Simulation summary

m-HfO2, complex formed by a Si-on-Hf substitution and a N-on-O substitution (Si_{Hf}–N_{O}), lowest-energy structure taken separately for each charge / DFT (r2SCAN) (remark: its two charges lie on unlike sites or axes; not checked against measurements) / (+2/-1) transition level above the valence band 1.37 eV / pressure coefficient of the (+2/-1) charge transition level with respect to the valence band edge 5 meV/GPa / d(EC − ET)/dp, +2/-1 level 0 meV/GPa
α-GaN, Ni-on-Ga substitution (Ni_{Ga}), lowest-energy structure taken separately for each charge / DFT (r2SCAN) (remark: not checked against measurements) / (0/-1) acceptor level above the valence band 1.55 eV / pressure coefficient of the (0/-1) charge transition level with respect to the valence band edge 11 meV/GPa / d(EC − ET)/dp, 0/-1 level 24 meV/GPa
4H-SiC, Ta at an interstitial site (Ta_{i}), lowest-energy structure taken separately for each charge / hybrid DFT (HSE06) (remark: not checked against measurements) / (+3/+2) triple donor level above the valence band 1.08 eV / pressure coefficient of the (+3/+2) charge transition level with respect to the valence band edge -1 meV/GPa / d(EC − ET)/dp, +3/+2 level 3 meV/GPa
beta-Si3N4 [P63/m], Y on Si's site, in its lowest form at each charge / DFT (r2SCAN) (remark: one charge would lose its carrier to a band; not checked against measurements) / (+1/0) donor level above the valence band -0.03 eV / pressure coefficient of the (+1/0) charge transition level with respect to the valence band edge 59 meV/GPa / d(EC − ET)/dp, +1/0 level -44 meV/GPa
InGaZnO4 [P2/m], S-on-O substitution (S_{O}), ordered-cation model, O site with local environment In×3, Zn×1, mean 2.12 Å, N↑ − N↓ equivalent to 0 μB at q = +4 and 1 μB at q = +3 / HISS (remark: it has rearranged away from the named sites; one charge is never the lowest (negative U); an unsure charge correction; this method missed its lab check) / (+4/+3) transition level above the valence band 2.72 eV / (+4/+3) transition level below the conduction band 1.33 eV
Si-I, Cd substitutional (Cd_{Si}) / r2SCAN with HSE06 band edges (remark: a charge may not be stable) / (-1/-2) double acceptor level above the valence band 1.07 eV / (-1/-2) double acceptor level below the conduction band 0.07 eV; vs experiment: Si (Fd-3m): defect level above the valence band = 0.55 eV (for Cd, double acceptor, (0/-), substitutional), defect level below the conduction band = 0.45 eV (for Cd, double acceptor, (-/--), substitutional)